| Compound | Symmetry | Theory | Result |
|---|---|---|---|
| CeLi₂K₂O₄ | C2/m, No. 12 | r2SCAN shifted to the HSE06 gap | long-wavelength index of refraction 1.80; ε_inf 3.25; refractive index at a wavelength of 589 nm 1.84; zero-frequency electronic birefringence Δn(0) 0.102; optical anisotropy Δn (589 nm) 0.115; Abbe value 30 |
| VTi₂Sb | P4₂/mmc, No. 131 | r2SCAN with spin–orbit coupling | magnetocrystalline anisotropy constant -0.15 MJ/m³; E_MCA -0.064 meV per magnetic atom |
| Na₃PoS₂ | Ibam, No. 72 | r2SCAN+rVV10 | cell volume per atom 24.7 Å³ per atom |
| Ac₂SiO₇C | P-1, No. 2 | r2SCAN | calculated energy gap 5.48 eV |
| Ba2PmMoO6 | C2/m | r2SCAN+U | effective mass of electrons 1.00 m₀ |
| SrGa7 | C2/m | r2SCAN | strontium 4d density of states at the Fermi energy per eV per strontium atom 0.19; gallium 4s density of states at the Fermi energy per eV per gallium atom 0.053; gallium 4p density of states at the Fermi energy per eV per gallium atom 0.16 |
| Pt₅Pd₂Sb | Pbam, No. 55 | r2SCAN | Sb quadrupolar coupling magnitude 70.7 MHz; highest Sb NQR frequency 19.8 MHz |
| Ba2YAlO5 | P21/c | HSE06 | calculated energy gap 5.38 eV |
| Ta₂Se₃ | C2/m, No. 12 | r2SCAN+rVV10 | solar absorptivity of the opaque material 62 %; daylight transmittance of a 10 nm film 42 %; width of the hyperbolic frequency range 0.00 eV; average interband ε₂ between 800 and 2500 nm 15 |
| ZnPt₃Hf₂ | P4mm, No. 99 | r2SCAN | ε2 at 0.5 eV excluding the intraband (Drude) term 36; ε2 at 0.75 eV excluding the intraband (Drude) term 12; ε2 at 1 eV excluding the intraband (Drude) term 9.3; ε2 at 1.25 eV excluding the intraband (Drude) term 13; ε2 at 1.5 eV excluding the intraband (Drude) term 10; ε2 at 2 eV excluding the intraband (Drude) term 13 |
| NdTiO3 | Pnma | r2SCAN+U | G 68.0 GPa; Young's modulus 181 GPa; Poisson's ratio 0.33; mass density 6.46 g/cc; modulus of hydrostatic compression 182 GPa; universal anisotropy 0.35 |
| BeCdS₂ | P-4m2, No. 115 | r2SCAN with spin–orbit coupling | SOC-induced valence-band spin splitting 0.00 meV; spin-splitting energy ΔE (CB) 0.00 meV |